DFT results

rhombohedral As₂SSe₂ (space group R-3m, rhombohedral), +3% biaxial strain in (0001), no Poisson relaxation by LDA (remark: without LO-TO splitting) -> top zone-centre optical mode 248 cm⁻¹
rhombohedral AsISr₂ (space group R-3m, rhombohedral), +3% strain applied along the [1-100] axis by CHGNet 0.3.0+D3(BJ) (machine-learned potential) (remark: without LO-TO splitting) -> top zone-centre optical mode 133 cm⁻¹
trigonal InNi₂PdSb (space group P3m1, trigonal), pressure: 7.5 GPa by MACE-MPA-0 (machine-learned potential) (remark: without LO-TO splitting) -> top zone-centre optical mode 271 cm⁻¹
tetragonal AgBa₂ (space group I4/mcm, tetragonal), in the Ca₂Ag lattice by vdW-DF3-opt1 (remark: without LO-TO splitting) -> top zone-centre optical mode 141 cm⁻¹
rhombohedral S₂Sb₂Se (space group R-3m, rhombohedral), biaxially strained by -1.5% in the (0001) plane by rVV10 (remark: without LO-TO splitting) -> top zone-centre optical mode 268 cm⁻¹
tetragonal ordered Mg₀.₅Cd₀.₅Te (space group P4/mmm, tetragonal) by vdW-DF3-opt2 (remark: without LO-TO splitting) -> top zone-centre optical mode 144 cm⁻¹
tetragonal NbSnZr (space group I4/mmm, tetragonal), biaxially strained by +3% in the (110) plane by MACE-MPA-0 (machine-learned potential) (remark: without LO-TO splitting) -> top zone-centre optical mode 206 cm⁻¹
C15 TaV2 (space group Fd-3m), -3% uniaxial strain along [110], other dimensions held by PET-OMat-S (machine-learned potential) (remark: without LO-TO splitting) -> top zone-centre optical mode 374 cm⁻¹
cubic O₈SnZn₆ (space group Fm-3m, cubic) by PBEsol (remark: without LO-TO splitting) -> top zone-centre optical mode 581 cm⁻¹
tetragonal AsCuNa₂S₄ (space group I-42m, tetragonal), in the Na₂CuSbS₄ lattice by HSEsol (remark: without LO-TO splitting) -> top zone-centre optical mode 394 cm⁻¹
cubic antiperovskite Ca3GeO (space group Pm-3m), at 2 GPa by SOGGA11 (remark: without LO-TO splitting) -> top zone-centre optical mode 324 cm⁻¹
Lu3Zr (space group Pm-3m), on the lattice of Sc3Zr by PBEsol (remark: without LO-TO splitting) -> top zone-centre optical mode 148 cm⁻¹